DFT results

| Compound | Symmetry | System | Functional | Remark | Result |
|---|---|---|---|---|---|
| Hf$_{2}$PdCu$_{2}$ | P4/mbm | Pd-site Ni, 1 in 6 | HSE12s | - | average DOS within approximately ±0.4 eV of the Fermi level 0.668 states/eV per atom |
| CsCl-type RhIn | - | - | HSEsol | - | average DOS within approximately ±0.4 eV of the Fermi level 0.405 states/eV per atom |
| perovskite potassium tantalate | - | Ta-site As, 25% As | DFT (PBEsol) | doubtful: two programs disagree under PBEsol | imaginary part of the refractive index at 193 nm 0.938 |
| silver aluminum sulfide (AgAlS$_{2}$) | Pna2$_{1}$ | (100)-oriented surface, 13.2 Å film | DFT (PBEsol) | - | ionization potential 5.99 eV |
| WMoSSe$_{3}$ | P2$_{1}$/m | - | r²SCAN+D3(BJ) | - | CBM effective mass 0.83 m_e |
| In8P5As2Sb | Amm2 | - | DFT (LDA) | doubtful: it includes the strain energy of another functional's geometry | heat of formation -0.18 eV per atom |
| Ca$_{2}$Ti$_{3}$O$_{8}$(110) | C2/m | 10.4 Å film | BEEF-vdW | doubtful: it includes the strain energy of another functional's geometry | surface energy 0.81 J/m² |
| CsKAgSb | Ama2 | - | MS0 | - | calculated largest E$_{g}$ near the Fermi energy 1.573 eV; calculated energy of the lowest unoccupied state relative to the highest occupied state 1.573 eV |
| Hf$_{2}$TiV$_{2}$S$_{10}$ | P$\bar{3}$m1 | - | vdW-DF2 | - | average DOS within approximately ±0.4 eV of the Fermi level 0.371 states/eV per atom; spin polarisation near the Fermi level 72.60 %; largest on-site spin moment 1.187 Bohr magnetons |
| YScCS | R3m | C-site N, 1 in 13 | DFT (PBEsol) | - | energy of substitution -3.04 eV |
| NbW3 | Fm-3m | (110) surface, 4.5 Å film | DFT (r2SCAN) | - | nearest-neighbor distance averaged over all atoms 2.622 angstrom; extent of the slab's atomic coordinates along the surface normal 2.435 angstrom; shortest interatomic distance d$_{min}$ 2.595 angstrom |
| K$_{2}$PtH$_{4}$(100) | P4$_{2}$/mnm | 8.3 Å film | DFT (LDA) | doubtful: it includes the strain energy of another functional's geometry | surface energy 0.27 J/m² |
| Sr3Cr2O8 | C2 | (100) surface, 8.6 Å film | DFT (LDA) | - | magnetic moment 0.15 Bohr magnetons per atom |
| PtAu | P63/mmc | (10-10) surface, 7.3 Å film | DFT (r2SCAN) | - | E$_{vac}$ − E$_{F}$ 5.49 eV |
| LuYO$_{4}$(010) | Cm | 9.1 Å film | DFT (LDA) | - | ionization potential 4.30 eV |
| La$_{8}$Ge$_{3}$Se$_{5}$ | R$\bar{3}$m | neutral Ge vacancy defect, 32-atom cell | r²SCAN+SOC | - | average DOS within approximately ±0.4 eV of the Fermi level 0.415 states/eV per atom |
| L12-ordered CrPt$_{3}$(111) | - | 6.7 Å film | DFT (PBEsol) | - | nearest-neighbor distance averaged over all atoms 2.687 angstrom; extent of the slab's atomic coordinates along the surface normal 4.423 angstrom; shortest interatomic distance d$_{min}$ 2.672 angstrom |
| LiMgPdSn | F$\bar{4}$3m | - | MS2 | - | average DOS within approximately ±0.4 eV of the Fermi level 0.264 states/eV per atom |
| In$_{2}$GaAlN$_{4}$ | I$\bar{4}$ | - | BLYP | - | calculated largest E$_{g}$ near the Fermi energy 1.043 eV; calculated energy of the lowest unoccupied state relative to the highest occupied state 1.043 eV |
| Sr$_{3}$Zr$_{2}$RuO$_{9}$ | P4/mmm | Sr-site Ca (site 1 of 2), 1 in 6 | DFT (r2SCAN) | - | lattice constant a 4.077 angstrom; c lattice constant 12.21 angstrom; avg. dopant–NN distance (12 neighbors) 2.884 angstrom; volumetric strain based on volume per atom -0.461 % |
| Zr$_{4}$Ni$_{4}$LiAg | P4/m | - | DFT (r2SCAN) | - | calculated band gap 0.00 eV |
| RbCl2F | P4/mmm | (110) surface, 8.4 Å film | PET-MAD-S 1.6 (machine-learned potential) | - | surface energy 0.13 J/m² |
| Ta$_{4}$FePt(101) | P4/mcc | 5.9 Å film | DFT (r2SCAN) | - | surface energy 2.80 J/m² |
| U3As4 | I-43d | Nb substituting for U, 1 in 12 | PBEsol+D3(BJ) | doubtful: it includes the strain energy of another functional's geometry | energy of substitution 0.59 eV |
| Ca$_{2}$SnTe$_{3}$(11$\bar{2}$0) | P$\bar{3}$m1 | 4.5 Å film | DFT (r2SCAN) | - | ionization potential 5.04 eV |
| Ca$_{3}$Ga$_{4}$Al$_{2}$ | C2/m | neutral Al-on-Ca antisite (13-fold site), 27-atom cell | HISS | - | average DOS within approximately ±0.4 eV of the Fermi level 0.308 states/eV per atom |
| YAgAl | P-6m2 | neutral Y vacancy (site 1 of 2), 36-atom cell | DFT (r2SCAN) | doubtful: a label or description may not fit the structure that was computed | average DOS within approximately ±0.4 eV of the Fermi level 0.524 states/eV per atom |
| LaYSbO$_{2}$ | I4mm | neutral La-on-Y antisite, 25-atom cell | rev-vdW-DF2 | - | average DOS within approximately ±0.4 eV of the Fermi level 0.164 states/eV per atom |
| V$_{2}$MnGeN | I4/mcm | - | hybrid DFT (HSE06) | doubtful | largest on-site spin moment 3.706 Bohr magnetons |
| Ga$_{3}$Al$_{2}$P$_{3}$Sb$_{2}$ | Imm2 | - | SevenNet-0 (machine-learned potential) | - | modulus of rigidity (Hill average) 25.36 GPa; Young's modulus (Voigt–Reuss–Hill average) 66.84 GPa; ν$_{H}$ 0.318; Vickers hardness H$_{V}$ from an empirical formula 3.830 GPa; longitudinal wave velocity of the polycrystalline aggregate 4.764 km s⁻¹; transverse wave speed c$_{T}$ in a polycrystalline solid 2.462 km s⁻¹ |
| V$_{3}$B$_{2}$ | P4/mbm | vanadium-site Cu (6-fold site), 16.7% Cu | DFT (LDA) | - | average DOS within approximately ±0.4 eV of the Fermi level 0.646 states/eV per atom |
| vanadium monoselenide (VSe) | Cmcm | vanadium-site Cu, 1 in 16 | PBEsol+DMFT | - | largest persistent d-electron local moment in the paramagnet 2.896 Bohr magnetons; largest equal-time local magnetic moment of any d shell 3.058 Bohr magnetons |